Compound  Symmetry  System  Method  Remark  Result
an O vacancy near the interface of Al2O3 on Al0.25Ga0.75N(0001)  -  1.1 Å into the amorphous Al2O3 from interface 2, the N face, (000-1), of Al0.25Ga0.75N against Al2O3, total charge 0, reaction: the O vacancy + H2 → 2 H on its cations  r²SCAN  one path at one site in one model; the H2 is bound to the site; only H's modes are counted; not checked against measurements  zero-point energy contribution to the forward reaction barrier for hydrogen (¹H) -0.062 eV; ZPE correction to the forward barrier (D) -0.044 eV; ΔZPE‡_rev (H) -0.047 eV; ZPE correction to the reverse activation energy (D) -0.033 eV; ΔE_ZPE (reaction, H) -0.016 eV; reaction ZPE change, products minus reactants, with D -0.011 eV
reaction 3/2 [RhCl(CO)2]2(g) + 8 SiH2I2(g) → Rh3Si4(s) + 4 SiI4(g) + 6 CO(g) + 13/2 H2(g) + 3 HCl(g)  -  -  RPBE//rev-vdW-DF2  this method missed its lab check, putting depositions too far uphill  electronic energy of reaction 0.81 eV; reaction Gibbs energy at 200 °C with all gaseous species at partial pressures of 1 bar -4.98 eV; reaction Gibbs energy at 300 °C with all gaseous species at partial pressures of 1 bar -6.06 eV; reaction Gibbs energy at 400 °C with all gaseous species at partial pressures of 1 bar -7.14 eV
wurtzite GaN with Nd on 33.3% of the cation sites  -  stress-free, one quasi-random Ga32Nd16N48 cell, single domain  r2SCAN+rVV10  not checked against measurements  e33 1.23 C/m²; e31 -0.80 C/m²; e15 -0.50 C/m²; e31,f -1.41 C/m²
gaseous Ir(vtms)(CO)  -  name: carbonyl(vinyltrimethylsilane)iridium  ωB97M-V//ωB97X-D3(BJ)  not checked against measurements  adiabatic ionisation potential (AIP) for forming the rearranged cation 6.74 eV
NbSi2(10-12) surface reaction Si3H8* → SiH3SiH2SiH2* + H* (Si-terminated slab, 13.7 at./nm² of preadsorbed Si)  -  1.53 nm² cell  RPBE//rev-vdW-DF2  not checked against measurements; the layer has a lower arrangement that the search missed  ΔE of reaction with adsorbates at infinite separation -0.92 eV
Rh  Fm-3m, #225  solute element Ru at the (111)-oriented free surface, unreconstructed, with the B step (close-packed, with a triangular microfacet), on the vicinal (332) surface with terraces 12.3 Å wide, one Ru per 8.0 Å of step, with Ru as an adatom on the terrace, in an hcp hollow  GGA-PBEsol  converged only to about 0.04 eV  ΔΦ relative to the clean surface -0.33 eV
a-InGaZnO (In:Ga:Zn = 2:1:3)  -  O atom (bonded to 1 In and 2 Zn; 2.86 Å from the defect) at interstitial H (charge +1; as a hydroxyl; nearest metals Zn at 2.4 Å, In at 2.7 Å, In at 2.7 Å, Zn at 2.9 Å and Zn at 3.0 Å)  LAK on r2SCAN geometries  such values missed their lab check; a learned potential made the glass  C_Q (e²qQ/h) of ¹⁷O 4.56 MHz
β-Si3N4(0001) with 6.0 NH2 and 6.0 NH per nm²  -  Si atom (in H5N2Si; bonded to 2 H and N, and to N of the surface) of the adsorbed product of the step N-SiH2Cl* + N2H4 → N-SiH2(NHNH2)* + HCl (earlier: SiH2Cl2 binds at N-H and loses Cl as HCl), coverage 0.67 per nm²  PBEsol ΔSCF on r2SCAN+rVV10 geometries  not checked against measurements; the product may have lower forms  binding-energy shift ΔEB of the Si 2p3/2 level from that of Si bound to 2 H and 2 Cl in gaseous SiH2Cl2 -3.61 eV
non-crystalline Ga-Zn oxide of metal composition Ga:Zn = 1:5  -  Zn atom (with a share of the trapped electrons; neighbours O at 1.94, 2.02 and 2.06 Å; nearest metal Zn at 2.38 Å; 2.4 Å from the defect) at interstitial H (charge -1; as a hydroxyl; nearest metals Zn at 2.3 Å, Zn at 2.3 Å, Zn at 2.4 Å, Zn at 2.4 Å and Zn at 2.5 Å)  HSE06 on r2SCAN geometries  such values missed their lab check; a learned potential made the glass; it may ionize in a larger cell; metals trap two of the electrons, and in HSE06 such forms are almost never as stable as charge +1; includes a lasting rearrangement of the glass  QCC C_Q for Zn-67 -17.5 MHz; asymmetry parameter η of the electric field gradient tensor 0.71
NH2O⁻ attack on a Si(OSiH3)3-OH cluster representing SiO2 with Si–O bond rupture in aqueous medium  -  3 further explicit waters, etchant at 1 mol/L, associative path  PBE0-D3(BJ)/SMD//B3LYP-D4  this method missed its lab check  largest free energy barrier at 25 °C measured from the reactants or any preceding minimum 98.7 kJ mol⁻¹; log10 of the Eyring rate constant per bond (s⁻¹) at 25 °C and 1 M etchant -4.5
the aqueous cleavage of the Y-O bond of Y(OH)2(H2O)-OSi(OH)3 (a cluster model of a silicate of Y) by H3PO4  -  3 further explicit waters, etchant at 1 mol/L, a path on which the metal first binds the new group  r2SCAN-D4/SMD//B3LYP-D4  this method missed its lab check; includes the metal's uptake of water; the metal may hold too few waters; forms with a further bridge, which can be much lower, were left out  G(reactant complex) − G(separated reactants) at 25 °C -120.2 kJ mol⁻¹; G(TS1) − G(separated reactants) for Y–O formation at 25 °C -102.3 kJ mol⁻¹; relative free energy of TS2 at 25 °C (Y-O bond formation, separated reactants taken as zero) -119.8 kJ mol⁻¹; Gibbs free energy of the second intermediate (bond intact, new non-water ligand on the metal) relative to the separated reactants at 25 °C -148.3 kJ mol⁻¹
m-HfO2(001), aminated, with bridging NH2 and bridging OH densities of 3.8 and 3.8 per nm² respectively  -  band of the scissor of NH2 bonded to two Hf (3 modes per cell) at the reacting site before the step N-H* + HfCl4 → N-HfCl3* + HCl, 1.1 nm² cell  GGA-PBEsol  not checked against measurements; rough, from few k-points  infrared intensity per cell, sum of the two in-plane polarizations 4.8 km/mol
HfO2 (polar orthorhombic, Pca2_1) co-doped with Y on 12.5% and Ti on 6.25% of cation sites, with charge-compensating vacancies on 3.12% of the O sublattice  -  stress-free, one quasi-random Hf26Y4Ti2O62 cell, uniform polarization reversal with oxygen crossing the cation planes, through Pbcm  HSE06 on r2SCAN+rVV10 geometries  the polar phase is strongly distorted  calculated E_gap (at the transition state) 4.7 eV
TiSi  Pnma  Re on Si's site  PBEsol on r2SCAN geometries  not checked against measurements  solution energy of Re relative to bulk Re and bulk Si 2.65 eV
InGaZnO4  P2/m, #10  Zn vacancy complexed with Al on the Ga site (VZn–AlGa), with its cations ordered, net spin 1 μB at charge +1 and 0 μB at charge 0  DD-r2SCAN  one charge is never the lowest (negative U); such values missed their lab check  relaxation energy in charge state +1, from the equilibrium geometry of charge state 0 1.44 eV; Huang–Rhys S of the final charge state +1 after a vertical transition at the geometry of charge state 0 41; energy of the effective phonon mode at charge +1, 1D configuration coordinate for the +1/0 transition 31 meV; relaxation energy in charge state 0, from the equilibrium geometry of charge state +1 1.66 eV; Huang–Rhys S of the final charge state 0 after a vertical transition at the geometry of charge state +1 45; energy of the effective phonon mode at charge 0, 1D configuration coordinate for the +1/0 transition 34 meV
ZnO(10-10) (wurtzite, clean surface)  -  C atom (in CHO2; bonded to H and 2 O) of reacted HCOOH (split into CHO2 (on Zn) and H (on O)), coverage 0.75 per nm²  r2SCAN+rVV10  other products may be lower  d_C-H 1.10 Å; minimum C–O bond length 1.25 Å; length of the longest carbon–oxygen bond 1.27 Å; height above the topmost non-hydrogen atom of the adsorbate-free surface 2.4 Å
GaAl3P4  P-43m, #215  Ta on the Ga site (TaGa), an ordered alloy  G0W0 from r2SCAN + r2SCAN relaxation energies  spin-orbit coupling matters here, and is left out; less sure for a partly filled d or f shell; not converged with the cell's size; not checked against measurements  charge-state transition level (+2/+1) referenced to the VBM 0.86 eV
GaN  -  Ca on the Ga site complexed with B on the Ga site (CaGa–BGa), net spin 1 μB at charge 0 and 0 μB at charge -1  HSE06 + one-dimensional multiphonon theory  from an extrapolated curve; near or past the s-wave limit, so it only shows fast capture; such values missed their lab check badly, and real capture can be far faster  direct multiphonon hole capture cross-section at 300 K, charge state -1 1.3e-13 cm²; direct multiphonon hole capture cross-section at 150 K, charge state -1 1.9e-13 cm²; direct multiphonon hole capture cross-section at 450 K, charge state -1 1.2e-13 cm²; hole capture coefficient Cp at 300 K by direct multiphonon capture, initial charge state -1 1.4e-06 cm³/s; activation energy of the hole capture cross section near 300 K for charge state -1 -0.01 eV
reactant-side complex (gas-phase ligand exchange, TaH(CH3)3Cl + BH3 → TaH2(CH3)3 + BH2Cl)  -  singlet  ωB97X-D3(BJ)  -  scissile Ta–Cl bond distance 2.31 Å; Ta-Cl Mayer bond order (bond broken by the reaction) 1.12; scissile B–H bond distance 1.26 Å; B-H Mayer bond order (bond broken by the reaction) 0.61; d(Ta–H) for the bond formed by the reaction 2.02 Å; Mayer bond order of the Ta–H bond formed in the reaction 0.32
O vacancy near the interface of the (001) face of monoclinic HfO2 on amorphous SiO2  -  2.2 Å into the amorphous SiO2 from interface 1, total charge 0, reaction: among the atoms of Si-Si + HCl, a step that breaks Si-Si and Cl-H and forms Hf-Cl, Hf-O, Si-Cl, Si-O and Si-H  r²SCAN  one path at one site in one model; a more direct path may be much lower; HSE06 and r2SCAN have different tops; not checked against measurements  forward activation energy 1.35 eV; reverse energy barrier 3.50 eV
the aqueous cleavage of the Ge-Ge bond of GeH(OH)2-GeH3 (a cluster model of germanium) by acid hydrolysis with H3O⁺  -  3 further explicit waters, etchant at 1 mol/L, direct path with no adduct  PBE0-D3(BJ)/SMD//B3LYP-D4  this method missed its lab check; probably too high, as the hydronium must stay beside the bond; ωB97M-V's barriers for Ge and SiGe are far above those from measured etch rates  largest free energy barrier at 25 °C measured from the reactants or any preceding minimum 187.5 kJ mol⁻¹; log10 of the Eyring rate constant per bond (s⁻¹) at 25 °C and 1 M etchant -20.1
HBr–TiSi2(131) adsorption system (Strukturbericht C54 substrate, Si/Ti termination, Miller indices in the a < b < c setting)  -  -  r2SCAN+rVV10//rev-vdW-DF2  the same calculation in rev-vdW-DF2 missed its lab check on binding energies; some starts fell apart, so it may be short-lived  adsorption Gibbs free energy ΔG_ads(T, p) at T = 200 °C and p = 10 Pa, harmonic approximation 0.30 eV; adsorption Gibbs free energy ΔG_ads(T, p) at T = 300 °C and p = 10 Pa, harmonic approximation 0.51 eV; adsorption Gibbs free energy ΔG_ads(T, p) at T = 400 °C and p = 10 Pa, harmonic approximation 0.71 eV
Hf on N's site in free-standing monolayer h-BN  -  -  dielectric-dependent range-separated hybrid r2SCAN  the same atoms are lower as another defect; the conduction band edge is a weakly bound state; such values missed their lab check  charge-state transition level (+1/0) under the CBM 5.10 eV; charge-state transition level (0/−1) under the CBM 2.47 eV
gas-phase dissociative ionization e⁻ + W(CO)5(py) → W(CO)4(py)⁺ + CO + 2 e⁻  -  py: pyridine  ωB97M-V//ωB97X-D3(BJ)  not checked against measurements; far from the other functionals  0 K thermochemical limit for the reaction 8.45 eV